With MS1, we obtain for the point defect Ca_Sr in BaSr2Pd [Cmcm] (1 out of 12) a D(E) averaged from about 0.4 eV below to about 0.4 eV above E_F of 0.780 states/eV per atom. With GGA-PBEsol, we obtain for the point defect Pt_Pd in SrPd4Al8 [C2/m] (1 out of 8) a D(E) averaged from about 0.4 eV below to about 0.4 eV above E_F of 0.292 states/eV per atom. Calculations on Sb8Te3 [R-3m] with mBEEF yield a D(E) averaged from about 0.4 eV below to about 0.4 eV above E_F of 0.191 states/eV per atom. Calculations on Co substituting for Cu in LaCu2Al3 [P6/mmm] (1 in 18) with r²SCAN yield a D(E) averaged from about 0.4 eV below to about 0.4 eV above E_F of 0.324 states/eV per atom. With HISS, we obtain for LaCu7O12 [Im-3] a D(E) averaged from about 0.4 eV below to about 0.4 eV above E_F of 0.233 states/eV per atom. With DFT-LDA, we obtain for Zr2Pt3NiSi4 [P-4m2] a D(E) averaged from about 0.4 eV below to about 0.4 eV above E_F of 0.408 states/eV per atom. With r²SCAN, we obtain for In substituting for Si (next to 3 C and 1 Ge) in SnSi3C2Ge2 [P3m1] (1 in 12) a D(E) averaged from about 0.4 eV below to about 0.4 eV above E_F of 0.076 states/eV per atom. With HISS, we obtain for the neutral point defect V_In in La3RhPt2In3 [P31m] (supercell size: 27 atoms) a D(E) averaged from about 0.4 eV below to about 0.4 eV above E_F of 0.569 states/eV per atom. Calculations on the point defect Au_Ir in IrCoCu2Al6 [P3m1] (1 out of 4) with vdW-DF yield a D(E) averaged from about 0.4 eV below to about 0.4 eV above E_F of 0.250 states/eV per atom. Calculations on Nb substituting for Zr in Zr2Si [I4/mcm] (1 in 16) with HSE yield a D(E) averaged from about 0.4 eV below to about 0.4 eV above E_F of 0.363 states/eV per atom. Calculations on the point defect P_O (site 8 of 9) in Ba2Ru7O18 [P-1] (1 out of 18) with AM05 yield a D(E) averaged from about 0.4 eV below to about 0.4 eV above E_F of 0.649 states/eV per atom, a spin polarization around the Fermi energy of -1.96 %, a total spin magnetic moment of the cell of 0.622 μB and a highest spin magnetic moment among all atomic sites of 0.388 μB. Calculations on NiAs-type AuSn with optB88-vdW yield a D(E) averaged from about 0.4 eV below to about 0.4 eV above E_F of 0.346 states/eV per atom. With r2SCAN+D3(BJ), we obtain for the point defect I_Se in ordered LaTe0.5Se0.25S0.25 [P2/m] (1 out of 4) (remark: doubtful: the average over energy may be far from the value at the Fermi level itself, and can even change the other way) a D(E) averaged from about 0.4 eV below to about 0.4 eV above E_F of 0.542 states/eV per atom. Calculations on the point defect Pd_Cu (5-fold site) in LaCu2SnSb [Cmme] (1 out of 12) with HSE yield a D(E) averaged from about 0.4 eV below to about 0.4 eV above E_F of 0.158 states/eV per atom. Calculations on the point defect N_C (site 3 of 4) in TaSi3C4 [P3m1] (1 out of 16) with TPSS (remark: doubtful: the average over energy may be far from the value at the Fermi level itself, and can even change the other way) yield a D(E) averaged from about 0.4 eV below to about 0.4 eV above E_F of 0.325 states/eV per atom. Calculations on a neutral Ge-on-W antisite in WRu3Ge4 [R3] (32-atom cell) with GGA-PBEsol yield a D(E) averaged from about 0.4 eV below to about 0.4 eV above E_F of 0.565 states/eV per atom. Calculations on a neutral O interstitial in Ti6NiBi2 [P31m] (27-atom cell) with DFT-LDA yield a D(E) averaged from about 0.4 eV below to about 0.4 eV above E_F of 0.973 states/eV per atom. With v2-sregTM, we obtain for Co2CuSi2 [P4/mbm] a D(E) averaged from about 0.4 eV below to about 0.4 eV above E_F of 0.337 states/eV per atom. Calculations on the point defect Re_Mn in TiMn2Al [P4/mmm] (1 out of 16) with r²SCAN (remark: doubtful) yield a D(E) averaged from about 0.4 eV below to about 0.4 eV above E_F of 0.561 states/eV per atom, a spin polarization around the Fermi energy of -30.32 %, a total spin magnetic moment of the cell of 27.15 μB and a highest spin magnetic moment among all atomic sites of 2.755 μB. With BEEF-vdW, we obtain for ZrNbSe3Te [Pm] a D(E) averaged from about 0.4 eV below to about 0.4 eV above E_F of 0.537 states/eV per atom. Calculations on In3Au2Sb3P2 [C2/m] with TM yield a D(E) averaged from about 0.4 eV below to about 0.4 eV above E_F of 0.474 states/eV per atom. Calculations on Ta2W3S9Se [R3m] with optB88-vdW yield a D(E) averaged from about 0.4 eV below to about 0.4 eV above E_F of 0.279 states/eV per atom. With TM, we obtain for ZrNbCo4 [F-43m] a D(E) averaged from about 0.4 eV below to about 0.4 eV above E_F of 1.473 states/eV per atom, a spin polarization around the Fermi energy of -19.53 % and a highest spin magnetic moment among all atomic sites of 0.543 μB. With r²SCAN, we obtain for the point defect Cu_Zn (site 2 of 3) in Ba2Zn4In3Sn [C222] (1 out of 12) a D(E) averaged from about 0.4 eV below to about 0.4 eV above E_F of 0.418 states/eV per atom.